Calculated properties

crystal; symmetry; method; remark; result
orthorhombic K3PO4; Pnma; r²SCAN; -; "phonon cutoff frequency 1071 cm^-1; maximum ω_LO(Γ) 1071 cm^-1; mean phonon frequency 354 cm^-1; equivalent Debye temperature for the first phonon frequency moment 680 K; max. phononic bandgap width 343 cm^-1; ZPE 65.9 meV/atom"
orthorhombic La2BiInO7; Imma; r²SCAN; -; "phonon cutoff frequency 655 cm^-1; mean phonon frequency 295 cm^-1; equivalent Debye temperature for the first phonon frequency moment 566 K; max. phononic bandgap width 30 cm^-1; ZPE 54.9 meV/atom; constant-volume specific heat capacity at 298 K 0.317 J/(g K)"
monoclinic BaSn(OH)6; P2_1/c; r²SCAN; -; "phonon cutoff frequency 3784 cm^-1; mean phonon frequency 900 cm^-1; equivalent Debye temperature for the first phonon frequency moment 1727 K; max. phononic bandgap width 2121 cm^-1; ZPE 167.4 meV/atom; constant-volume specific heat capacity at 298 K 0.561 J/(g K)"
sarcopside-type Mg3(PO4)2; -; r²SCAN; -; "phonon cutoff frequency 1187 cm^-1; maximum ω_LO(Γ) 1187 cm^-1; mean phonon frequency 499 cm^-1; equivalent Debye temperature for the first phonon frequency moment 958 K; max. phononic bandgap width 226 cm^-1; ZPE 92.9 meV/atom"
trigonal BaTaTeO6; P-31c; r²SCAN; "has imaginary modes; may be too low, without LO-TO splitting"; phonon cutoff frequency 706 cm^-1
C15 CaNi2; -; r²SCAN; -; "phonon cutoff frequency 259 cm^-1; mean phonon frequency 171 cm^-1; equivalent Debye temperature for the first phonon frequency moment 328 K; max. phononic bandgap width 0 cm^-1; ZPE 31.8 meV/atom; constant-volume specific heat capacity at 298 K 0.447 J/(g K)"
tetragonal ZrGa; I4_1/amd; r²SCAN; -; "phonon cutoff frequency 254 cm^-1; mean phonon frequency 168 cm^-1; equivalent Debye temperature for the first phonon frequency moment 322 K; max. phononic bandgap width 0 cm^-1; ZPE 31.2 meV/atom; constant-volume specific heat capacity at 298 K 0.292 J/(g K)"
orthorhombic AgScHfS4; Imma; r²SCAN; -; "phonon cutoff frequency 371 cm^-1; mean phonon frequency 200 cm^-1; equivalent Debye temperature for the first phonon frequency moment 384 K; max. phononic bandgap width 9 cm^-1; ZPE 37.3 meV/atom; constant-volume specific heat capacity at 298 K 0.346 J/(g K)"
triclinic CrTiO3; P1; r2SCAN+U; -; "phonon cutoff frequency 707 cm^-1; maximum ω_LO(Γ) 707 cm^-1; mean phonon frequency 396 cm^-1; equivalent Debye temperature for the first phonon frequency moment 759 K; max. phononic bandgap width 13 cm^-1; ZPE 73.6 meV/atom"
Zn3Al2Se6; R3; r²SCAN; -; "phonon cutoff frequency 385 cm^-1; maximum ω_LO(Γ) 382 cm^-1; mean phonon frequency 179 cm^-1; equivalent Debye temperature for the first phonon frequency moment 343 K; max. phononic bandgap width 78 cm^-1; ZPE 33.3 meV/atom"
monoclinic LaTaO4; C2/c; r²SCAN; -; "phonon cutoff frequency 820 cm^-1; maximum ω_LO(Γ) 820 cm^-1; mean phonon frequency 341 cm^-1; equivalent Debye temperature for the first phonon frequency moment 654 K; max. phononic bandgap width 26 cm^-1; ZPE 63.4 meV/atom"
orthorhombic Sc3ZrN4; Cmmm; r²SCAN; -; "phonon cutoff frequency 631 cm^-1; mean phonon frequency 376 cm^-1; equivalent Debye temperature for the first phonon frequency moment 722 K; max. phononic bandgap width 0 cm^-1; ZPE 70.0 meV/atom; constant-volume specific heat capacity at 298 K 0.534 J/(g K)"